Calculated properties

At the PET-OMAD-S (machine-learned potential) level, Ni5Sc (No. 216) (-0.8% biaxial strain in the (111) plane) shows an energy relative to the unstrained cell of 1.592 meV/atom and a mean in-plane stress, positive in tension of -2.750 GPa.
At the r2SCAN meta-GGA level, In2NaI3 (No. 71) (-4.5% biaxial strain in the (010) plane, other dimensions held) shows an energy relative to the unstrained cell of 26.15 meV/atom and a mean in-plane stress, positive in tension of -2.702 GPa.
At the r2SCAN meta-GGA level, CdBeGeS3O (No. 1) (+1% biaxial strain in the (010) plane) shows an energy relative to the unstrained cell of 1.291 meV/atom and a mean in-plane stress, positive in tension of 1.091 GPa.
According to GFN1-xTB (tight binding), PbSe2 (No. 205) (+1.2% biaxial strain in the (111) plane) has an energy relative to the unstrained cell of 1.630 meV/atom and a mean in-plane stress, positive in tension of 0.816 GPa.